We ran r2SCAN on Co17Sm2H3 [R-3m] and found that its density ρ is 8.85 g/cm³.
We ran r2SCAN+U on V9O17 [P1] and found that its density ρ is 4.65 g/cm³.
We ran r2SCAN+rVV10 on ZnCaBaTe3 [Cmcm] and found that its density ρ is 5.27 g/cm³.
We ran r2SCAN on Ba3CaRh2O9 [C2/c] and found that its density ρ is 6.06 g/cm³.
When GaCa4N [Cmcm] is calculated with r2SCAN+rVV10, the density ρ is 2.65 g/cm³.
When Mn2TlCsCl6 [C2/c] is calculated with r2SCAN+U+rVV10 (remark: elastically unstable), the density ρ is 3.60 g/cm³.
We ran r2SCAN on HfPdF6 [Fm-3m] and found that its density ρ is 4.59 g/cm³.
When CaTi3B4O12 [C2] is calculated with r2SCAN+U, the density ρ is 3.39 g/cm³.